## Ca3Fe2Ni4 [C2/m]
DFT (r2SCAN) results
shortest Fe–Ni bond length: 2.35 angstrom
first-neighbor distance r(Ni–Ni): 2.39 angstrom
shortest Ca–Ni bond length: 2.88 angstrom

## LaGaBi2 [P21/m]
r2SCAN+rVV10 results
shortest Ga–Bi bond length: 2.80 angstrom
shortest La–Ga bond length: 3.22 angstrom

## Be$_4$H$_7$Br [Pmn2$_1$]
DFT (r2SCAN) results
shortest Be–H bond length: 1.42 angstrom
shortest Be–Br bond length: 2.17 angstrom

## AgPtF$_6$ [P-1]
DFT (r2SCAN) results
shortest Pt–F bond length: 1.93 angstrom
shortest Ag–F bond length: 2.14 angstrom

## Sr$_2$CaS$_3$ [Immm]
r2SCAN+rVV10 results
shortest Ca–S bond length: 2.88 angstrom
shortest Sr–S bond length: 2.96 angstrom

## Zr6RhPt [R-3]
DFT (r2SCAN) results
first-neighbor distance r(Zr–Zr): 2.71 angstrom
shortest Zr–Rh bond length: 2.98 angstrom
shortest Zr–Pt bond length: 2.99 angstrom

## TiCr$_2$B$_4$ [Immm]
DFT (r2SCAN) results
first-neighbor distance r(B–B): 1.76 angstrom
shortest Cr–B bond length: 2.19 angstrom
shortest Ti–B bond length: 2.32 angstrom

## Sr$_2$CrSbO$_6$ [P2$_1$/c]
r2SCAN+U results
shortest Sb–O bond length: 1.97 angstrom
shortest Cr–O bond length: 2.00 angstrom
shortest Sr–O bond length: 2.53 angstrom

## C$_{14}$H$_{14}$CuN$_2$O$_6$ [P-1]
r2SCAN+rVV10 results
shortest H–O bond length: 0.98 angstrom
shortest H–C bond length: 1.08 angstrom
shortest C–O bond length: 1.24 angstrom
shortest N–C bond length: 1.34 angstrom
first-neighbor distance r(C–C): 1.39 angstrom
shortest N–Cu bond length: 1.98 angstrom

## ScFe2B2 [I4/mmm]
DFT (r2SCAN) results
first-neighbor distance r(B–B): 1.84 angstrom
shortest Fe–B bond length: 2.17 angstrom
shortest Sc–B bond length: 2.56 angstrom

## Sr$_2$PdPt$_2$ [C2/c]
DFT (r2SCAN) results
shortest Pd–Pt bond length: 2.69 angstrom
shortest Sr–Pt bond length: 3.05 angstrom

## Ba$_3$Ga$_3$N$_5$ [C2/c]
DFT (r2SCAN) results
shortest Ga–N bond length: 1.92 angstrom
shortest Ba–N bond length: 2.68 angstrom

## CrGeON [P4/mmm]
DFT (r2SCAN) results
shortest Cr–N bond length: 2.16 angstrom
shortest Ge–O bond length: 2.16 angstrom

## Ni2Pd5Au5 [C2/m]
DFT (r2SCAN) results
shortest Ni–Au bond length: 2.65 angstrom
shortest Ni–Pd bond length: 2.66 angstrom
shortest Pd–Au bond length: 2.73 angstrom
first-neighbor distance r(Pd–Pd): 2.73 angstrom

## K$_3$LuGe$_2$O$_7$ [P6$_3$/mmc]
DFT (r2SCAN) results
shortest Ge–O bond length: 1.74 angstrom
shortest Lu–O bond length: 2.20 angstrom
shortest K–O bond length: 2.88 angstrom

## Mg2Pb [Fm-3m]
DFT (r2SCAN) results
shortest Mg–Pb bond length: 2.96 angstrom

## LaNi$_4$As$_2$ [R-3m]
DFT (r2SCAN) results
shortest Ni–As bond length: 2.33 angstrom
shortest La–As bond length: 3.08 angstrom

## SrRuAs$_2$ [P4/nmm]
DFT (r2SCAN) results
shortest Ru–As bond length: 2.42 angstrom
first-neighbor distance r(As–As): 2.88 angstrom
shortest Sr–As bond length: 3.20 angstrom

## C$_8$H$_{10}$N$_4$NiO$_6$ [P2$_1$/c]
r2SCAN+rVV10 results
shortest Ni–N bond length: 2.02 angstrom

## La4Te3S [R-3m]
r2SCAN+rVV10 results
shortest La–S bond length: 2.96 angstrom
shortest La–Te bond length: 3.18 angstrom

## YCr(PO4)2 [P-3m1]
r2SCAN+U results
shortest P–O bond length: 1.52 angstrom
shortest Cr–O bond length: 1.96 angstrom
shortest Y–O bond length: 2.41 angstrom

## TiNbZnIn [Pmmm]
DFT (r2SCAN) results
shortest Ti–Nb bond length: 2.83 angstrom
shortest Zn–In bond length: 2.83 angstrom

## Mg$_3$VI$_8$ [R-3m]
r2SCAN+U+rVV10 results
shortest V–I bond length: 2.88 angstrom
shortest Mg–I bond length: 2.92 angstrom

## TiNbC [R-3m]
DFT (r2SCAN) results
shortest Ti–C bond length: 2.10 angstrom
shortest Nb–C bond length: 2.19 angstrom

## Rb$_6$AuI$_2$Cl$_3$ [C2/m]
r2SCAN+rVV10 results
shortest Rb–Cl bond length: 3.28 angstrom
shortest Rb–Au bond length: 3.49 angstrom
shortest Rb–I bond length: 3.56 angstrom

## BiSc$_6$Se$_4$ [Cmcm]
DFT (r2SCAN) results
shortest Sc–Se bond length: 2.59 angstrom
shortest Bi–Sc bond length: 2.96 angstrom

## Y5Ru4Sn [P4/mmm]
DFT (r2SCAN) results
shortest Y–Ru bond length: 2.90 angstrom
shortest Y–Sn bond length: 3.29 angstrom

## KEuHgSb [F-43m]
r2SCAN+rVV10 results
shortest Eu–Hg bond length: 3.43 angstrom
shortest K–Hg bond length: 3.43 angstrom
shortest K–Sb bond length: 3.43 angstrom

## La$_5$P$_4$F [I4]
r2SCAN+rVV10 results
shortest La–F bond length: 2.49 angstrom
shortest La–P bond length: 2.92 angstrom

## Na$_2$ZnGe$_2$Se$_6$ [I4/mcm]
r2SCAN+rVV10 results
shortest Ge–Se bond length: 2.34 angstrom
shortest Zn–Se bond length: 2.48 angstrom
shortest Na–Se bond length: 3.00 angstrom

## NpPd$_2$Ge$_2$ [I4/mmm]
DFT (r2SCAN) results
first-neighbor distance r(Ge–Ge): 2.45 angstrom
shortest Pd–Ge bond length: 2.52 angstrom
shortest Np–Ge bond length: 3.27 angstrom

## LaBe$_{13}$ [Fm-3c]
DFT (r2SCAN) results
first-neighbor distance r(Be–Be): 2.16 angstrom
shortest La–Be bond length: 3.07 angstrom